Ca2HgTe4O10Cl2 (space group P-1); r2SCAN; formation energy per atom: -1.58 eV per atom
CuPtCsH₆ (space group P312); r2SCAN shifted to the HSE06 gap; real part of the refractive index at 589 nm with the electric field perpendicular to c: 2.46; refractive index along the c axis at 589 nm: 1.94